Simulation summary

compound, symmetry, case, functional, remark, "equilibrium E_a for Zr-vacancy-assisted diffusion from the ground-state site, Zr-rich [eV]", "equilibrium activation energy for diffusion by the Zr vacancy mechanism, relative to its most stable site (C-rich limit) [eV]"
cubic CZr, Fm-3m, "Ta solute, element-rich limits at μ_i = μ_i(pure element) or where a vacancy formation energy reaches zero, other compounds neglected", RPBE on r2SCAN geometries, the same calculation in r2SCAN missed its lab check; this route is in doubt, 11.59, 10.71